Computed values

DFT (LDA) run on Fe4PbSi3 [R3] finished: formation energy = -0.2 eV per atom